* tetragonal NbVB (I4/mmm): DFT (PBEsol) mean density of states in a window of roughly ±0.2 eV centred on EF 0.461 states/eV per atom, shear modulus (VRH average) 136.2 GPa, VRH-averaged elastic modulus E 345.8 GPa, elastic stiffness coefficient c11 374.1 GPa, elastic stiffness coefficient c12 257.9 GPa, elastic stiffness coefficient c13 110.6 GPa
* Ag3Sn, (100) film, about 9 Å thick ({11-20} on the underlying hexagonal axes): HSE06 hybrid DFT (remark: doubtful) mean density of states in a window of roughly ±0.2 eV centred on EF 0.364 states/eV per atom
* tetragonal CaRhN (P4/mmm): HSE06 hybrid DFT mean density of states in a window of roughly ±0.2 eV centred on EF 0.291 states/eV per atom, Fermi-surface average of vF 9.446 10⁵ m/s
* tetragonal UCuSb₂(100) slab (P4/nmm), 8.6 Å thick: optB86b-vdW+SOC mean density of states in a window of roughly ±0.2 eV centred on EF 1.746 states/eV per atom, highest spin moment of any atom 1.832 μ_B, maximum magnitude of the site-projected orbital moment 2.814 μ_B